First-principles data

[r2SCAN+rVV10] amorphous 71.8TiO2–28.2Al2O3 (mol%) (remark: a learned potential made the glass): Cahill-Pohl minimum thermal conductivity at 300 K = 1.3 W/(m K), Cahill-Pohl minimum thermal conductivity at high temperature = 1.7 W/(m K), longitudinal speed of sound = 7.22 km/s, transverse speed of sound = 3.90 km/s